Computed values

Within PBEsol ΔSCF on r²SCAN+rVV10 geometries, a surface Ga atom (bonded to 4 O; 2.0 Å below the surface's top heavy atom; one of 2 alike) of amorphous InGaZnO4 surface at a coverage of 6.9 OH per nm² (remark: its lab check passed, but had no case like this; one small patch, and a learned potential made the glass; the surface is metastable, as it has a lower form) is found to have a Ga 2p3/2 CLS relative to the substrate component of 0.21 eV. The reaction O-H* + SiCl4 → O-SiCl3* + HCl (first ligand exchange) on low-cristobalite SiO2(101) with 4.9 single silanol groups per square nanometre (A = 1.63 nm² per surface cell) was studied in transition-state theory on rev-vdW-DF2//r²SCAN+rVV10 (remark: r2SCAN+rVV10 missed its lab check on barriers), where its log10 of the gas-surface reaction rate in s⁻¹ per free site at a reactant gas pressure of 1 Torr and 100 °C equals -6.9, its log10 of the gas-surface reaction rate in s⁻¹ per free site at a reactant gas pressure of 1 Torr and 200 °C equals -5.3, its log10 of the gas-surface reaction rate in s⁻¹ per free site at a reactant gas pressure of 1 Torr and 300 °C equals -4.2, its log10 of the gas-surface reaction rate in s⁻¹ per free site at a reactant gas pressure of 1 Torr and 400 °C equals -3.5, its log10 of the rate constant in s⁻¹ from the adsorbed state at 100 °C equals 0.0 and its log10 of the rate constant in s⁻¹ from the adsorbed state at 200 °C equals 2.4.